Y2Co3 (Immm)
functional: DFT (PBE)
magnetization M: 0.00 μB per atom

Mg2Mn2CrO8 (C2/m)
functional: r2SCAN+U
remark: the magnetic order is undecided
magnetization M: 0.62 μB per atom

Be4BAs (I41/amd)
functional: DFT (r2SCAN)
magnetization M: 0.00 μB per atom

CuMnBr4 (I-4)
functional: hybrid DFT (HSE06)
magnetization M: 0.67 μB per atom

KPF6 (P4/nmm)
functional: r2SCAN+rVV10
magnetization M: 0.00 μB per atom

SrCaVO4 (I4mm)
functional: r2SCAN+U
magnetization M: 0.00 μB per atom

Fe2ZrSn (Fm-3m)
functional: DFT (PBE)
magnetization M: 0.00 μB per atom

BPH2F6 (P1)
functional: r2SCAN+D4
magnetization M: 0.00 μB per atom

TaNb2Sn (P42/mmc)
functional: DFT (PBE)
magnetization M: 0.00 μB per atom

AgBiSn2Se4 (P2/m)
functional: HSEsol
magnetization M: 0.00 μB per atom

AgCr3V2S8 (Cm)
functional: DFT (r2SCAN)
remark: the magnetic order is undecided
magnetization M: 0.50 μB per atom

ThV2O7 (P63/mmc)
functional: r2SCAN+U
magnetization M: 0.00 μB per atom

CrVI6 (Fdd2)
functional: r2SCAN+rVV10
magnetization M: 0.62 μB per atom

Fr2TlScCl6 (P21/c)
functional: HSEsol
magnetization M: 0.00 μB per atom

NdRh6InB2 (Fm-3m)
functional: DFT (r2SCAN)
remark: 4f moments left out; the magnetic order is undecided
magnetization M: 0.11 μB per atom

Cs2TlSbCl6 (Fm-3m)
functional: DFT (r2SCAN)
magnetization M: 0.00 μB per atom

EuYBrF4 (Pmma)
functional: DFT (r2SCAN)
remark: the magnetic order is undecided
magnetization M: 1.00 μB per atom

WReNi2 (Pmmn)
functional: DFT (r2SCAN)
magnetization M: 0.00 μB per atom

DyRuB2 (Pnma)
functional: DFT (PBE)
remark: 4f moments left out
magnetization M: 0.00 μB per atom

Cs9Mn5F24 (I4/mmm)
functional: r2SCAN+U
remark: the magnetic order is undecided
magnetization M: 0.11 μB per atom

NaCdTl (Cmcm)
functional: DFT (r2SCAN)
magnetization M: 0.00 μB per atom

Pr2Ti2O3Se2 (I4/mmm)
functional: DFT (r2SCAN)
remark: 4f moments left out
magnetization M: 0.00 μB per atom

LuAgAl (Pnma)
functional: DFT (r2SCAN)
magnetization M: 0.00 μB per atom

BaFe3O6 (C2/m)
functional: r2SCAN+U
magnetization M: 0.00 μB per atom